DFT results

With HISS, we obtain for MnHfCl6 (R-3, no. 148) a largest single-site spin moment (m_max) of 4.669 Bohr magnetons. With HSE, we obtain for Ba3NiO4 (R-3c, no. 167) (ε_[11-20] = +1.2%, uniaxial) a largest single-site spin moment (m_max) of 1.518 Bohr magnetons, a strain energy of 0.779 meV atom⁻¹ and a uniaxial stress (tension positive) of 1.103 GPa. Calculations on Rb2VCl3F (Immm, no. 71) (ε_[001] = +0.8%, uniaxial) with HSE (remark: not the ground state) yield a largest single-site spin moment (m_max) of 2.436 Bohr magnetons, a strain energy of 0.206 meV atom⁻¹ and a uniaxial stress (tension positive) of 0.312 GPa. With r2SCAN+rVV10, we obtain for Mn6SSe2Te3 (Pm) (remark: not the ground state) a largest single-site spin moment (m_max) of 4.552 Bohr magnetons. Calculations on CsLiMnTe2 (I-4m2, no. 119) ((001) in-plane biaxial strain of -1.6%) with LAK (remark: not the ground state) yield a largest single-site spin moment (m_max) of 4.405 Bohr magnetons. With HISS, we obtain for Pb2Mn2S3Te (Pm, no. 6) (remark: not the ground state) a largest single-site spin moment (m_max) of 4.553 Bohr magnetons. With r2SCAN+rVV10, we obtain for brannerite-type MnV2O6 (C2/m, no. 12) a largest single-site spin moment (m_max) of 4.105 Bohr magnetons. With MS1, we obtain for NaDyS2 (R-3m, no. 166) ((11-20) in-plane biaxial strain of +1%) a largest single-site spin moment (m_max) of 4.774 Bohr magnetons.